At the r2SCAN level, La(Ba) in Ba₂CaMoO₆ [I4/m] (site fraction 1/6) shows a substitution energy of -0.61 eV.

At the PBEsol level, Mg₂NiZnSn₂ [R3m] shows a lattice constant a of 4.366 Å, a lattice constant c of 21.56 Å, a density of 5.741 g/cm³, a mean distance to the nearest neighbour of 2.612 Å and a shortest distance between two atoms of 2.555 Å.

According to PBE, the (010) surface of PdSe2 [Pa-3] (6.3 Å film) has a mean distance to the nearest neighbour of 2.488 Å, a distance between the film's outermost nuclei of 4.828 Å and a shortest distance between two atoms of 2.457 Å.

At the r2SCAN level, the (0001) surface of epsilon-iron (d_slab = 9.5 Å) (remark: doubtful) shows a density of states within about 0.2 eV of the Fermi level of 1.516 states/eV per atom.

According to r²SCAN+D4, O substituting for N (site 2 of 2) in B3C6PN2 [P1] (1 in 8) has a substitution energy of -0.06 eV.

According to HSE06@PBE, a neutral Al-on-In antisite in In2AlN3 [Imm2] (30-atom cell) has a calculated widest gap near the Fermi level of 1.727 eV and a calculated gap between filled and empty levels of 1.727 eV.

At the PBEsol level, neutral Nb(Ti) in TiNbCN [R3m] (supercell size: 28 atoms) shows a density of states within about 0.4 eV of the Fermi level of 0.340 states/eV per atom.

At the PBE level, the (100) surface of orthorhombic TaNi₃ (d_slab = 8.5 Å) shows a mean distance to the nearest neighbour of 2.511 Å, a distance between the film's outermost nuclei of 6.369 Å and a shortest distance between two atoms of 2.459 Å.